DFT results

scalar-relativistic LDA predicts that an isolated pair of neutral K and In atoms (lowest electronic state found, head-on collision, by centre-of-mass energy) (remark: not checked against measurements) has a turning-point distance for a collision energy of 1 eV of 2.306 Å, a turning-point distance for a collision energy of 3 eV of 2.052 Å, a turning-point distance for a collision energy of 10 eV of 1.721 Å, a turning-point distance for a collision energy of 30 eV of 1.417 Å, a turning-point distance for a collision energy of 100 eV of 1.094 Å and a turning-point distance for a collision energy of 300 eV of 0.828 Å.
HSE06 gives a V_O–2H complex near the a-SiO$_{2}$/a-InGaZnO$_{4}$ interface in model 2 (2.3 Å into the amorphous InGaZnO4 from interface 1) (remark: one site in one model) a net spin moment, q = 0 of 0.00 Bohr magnetons.
r2SCAN+rVV10//PBE0-D3(BJ) predicts that the gas-phase reaction C2H6 → 2 CH3 has a molar enthalpy of reaction at 298 K of 344.9 kJ/mol.
RPBE ΔSCF on r2SCAN+rVV10 geometries predicts that a surface Mo atom (bonded to 10 Mo, and to N of the adsorbate; 0.1 Å above the adsorbate-free surface's top heavy atom) beside intact adsorbed SiMe3(NMe2) on bare Mo(110) (coverage 0.89 per nm²) (remark: its lab check passed, but had no case like this; at best metastable, as a reacted form is lower) has a Mo 3d5/2 core-level binding energy relative to E$_{F}$ (calibrated against one experimental peak) of 227.78 eV and a binding energy offset of the molybdenum 3d5/2 photoemission peak from the substrate's own peak of -0.12 eV.
HSE06 on r2SCAN geometries gives the intrinsic-type stacking fault on the (111) plane of cubic C (Fd$\bar{3}$m) (under 3% tensile strain along the plane's normal, counting the work against that constant stress) (remark: not checked against measurements) a planar fault energy of 140 mJ/m².
HSE06 gives Ni substituting for W in free-standing monolayer 2H-WS$_{2}$ (remark: a hybrid suits the metal reservoir poorly; a lower bound, as the guest's own compounds aren't counted; not checked against measurements) an E$_{f}$ (q = 0, W-rich, μ_Ni = μ(fcc Ni)) of 4.77 eV and an E$_{f}$ (q = 0, S-rich, μ_Ni = μ(fcc Ni)) of 2.03 eV.
r2SCAN predicts that V_Si near the HfO$_{2}$/Si(001) interface (3.1 Å into the Si from interface 1, the upper (001) face of Si against HfO2, at a site bonded to 4 Si) (remark: one site in one model; one charge is only metastable; includes a wider rearrangement of the stack; the same calculation in HSE06 missed its lab check) has a thermodynamic transition level ε(0/-1) relative to the Si valence band maximum of 0.81 eV and a thermodynamic transition level ε(0/-2) relative to the Si valence band maximum of 0.79 eV.
scalar-relativistic r2SCAN predicts that an isolated pair of neutral He and I atoms (lowest electronic state found, positive if the I end is positive) has a dipole moment at R = 0.8 Å of 2.01 D, a dipole moment at R = 0.9 Å of 1.19 D, a dipole moment at R = 1 Å of -0.08 D, a dipole moment at R = 1.1 Å of -1.58 D, a dipole moment at R = 1.2 Å of -2.33 D and a dipole moment at R = 1.3 Å of -2.33 D.
PBEsol ΔSCF on r2SCAN+rVV10 geometries predicts that a Nb atom (bonded to 5 Cl, and to 3 Rh of the surface) of intact adsorbed NbCl5 on bare Rh(111) slab (coverage 1.01 per nm²) (remark: its lab check passed, but had no case like this; its calibration, in a metal, may not carry over; at best metastable, as a reacted form is lower; less sure for a transition metal in a compound) has a Nb 3d5/2 core-level binding energy relative to E$_{F}$ (calibrated against one experimental peak) of 204.40 eV.
r2SCAN+rVV10//rev-vdW-DF2 gives Mo(C6H6)2 adsorbed on Si-terminated tetragonal MoSi2(112) (remark: the same calculation in rev-vdW-DF2 missed its lab check on binding energies) an adsorption free energy in the harmonic approximation at 200 °C and 10 Pa of 0.20 eV, an adsorption free energy in the harmonic approximation at 300 °C and 10 Pa of 0.46 eV and an adsorption free energy in the harmonic approximation at 400 °C and 10 Pa of 0.72 eV.
optB88-vdW//rev-vdW-DF2 predicts that SiFCH3 adsorbed on Ni-terminated δ-Ni2Si(100) (axes b < a < c) (remark: the same calculation in rev-vdW-DF2 missed its lab check) has a ΔE$_{f}$ [CH$_{4}$(g)/SiH$_{4}$(g)/HF(g)/H$_{2}$(g) reference] of -1.84 eV.
r2SCAN predicts that an O atom (bonded to 1 In, 1 Ga and 1 Zn; 2.81 Å from the defect) at interstitial H (charge -1; as H on metal; nearest metals Zn at 1.6 Å, Zn at 1.7 Å, Ga at 3.7 Å, In at 3.8 Å and Zn at 3.9 Å) in low-density a-InGaZnO$_{4}$ (ρ = 4.75 g/cm³) (remark: not checked against measurements; a learned potential made the glass; usually not the lowest form at this charge; includes a lasting rearrangement of the glass; without the cell's charged background, about 0.2 eV higher per unit of positive charge; with the core hole its sign may differ) has a ΔE$_{B}$(O 1s, initial state) with respect to the pristine-film O average of -0.19 eV and an initial-state O 1s core-level binding energy shift relative to the same atom in the defect-free structure of -0.27 eV.
HSE06-D3(BJ)//r2SCAN+rVV10 predicts that the reaction GeH3SiH3(g) + H* → SiH3* + GeH4(g) (exchange with a surface group; the molecule's Si atom gives one of its own H atoms to the leaving group, and takes the surface's) at a surface Si atom on H-covered Si(110) (1.25 nm² cell) (remark: its k-points omit Γ, so the gap may be too wide) has a calculated thin-slab band gap including surface states before the reaction of 2.51 eV, an energy of the slab's highest occupied state with respect to vacuum prior to reaction of -5.53 eV, an E$_{LUMO}$ − E$_{vac}$ of the slab before reaction of -3.02 eV, a calculated thin-slab band gap including surface states at the transition state of 2.51 eV, a calculated band gap of the thin slab after the reaction step (surface states included, any gas-phase product removed) of 2.49 eV and a post-reaction HOMO level of the slab relative to E$_{vac}$ (any gaseous by-product removed) of -5.55 eV.
r2SCAN gives an interstitial O2 molecule in amorphous In-Ga-Zn oxide (In:Ga:Zn = 1:3:6) (remark: a learned potential made the glass; not checked against measurements, and a related check on crystals missed) a standard deviation over sites beside voids of the effective correlation energy U of 0.37 eV.
r2SCAN+rVV10//rev-vdW-DF2 gives Ti(NH$_{3}$)Br$_{2}$* → Ti(NH$_{3}$)Br* + Br* on N/Ti-terminated TiN(100) (remark: this method puts whole depositions too far uphill) a reaction energy with each species adsorbed separately of 0.93 eV.
HSE06 ΔSCF on r2SCAN+rVV10 geometries gives a surface O atom (bonded to 2 Hf, and to Mo of the adsorbate; 0.2 Å above the adsorbate-free surface's top heavy atom) beside the adsorbed product of the step MoO2Cl2 → MoO2Cl* + Cl* on bare monoclinic HfO2(-111) (coverage 0.76 per nm²) (remark: its lab check passed, but had no case like this; the product may have lower forms) an O 1s binding energy (referenced to the vacuum level of the adsorbate-free surface, calibrated to one measured line) of 536.55 eV and a binding energy offset of the oxygen 1s photoemission peak from the substrate's own peak of 1.06 eV.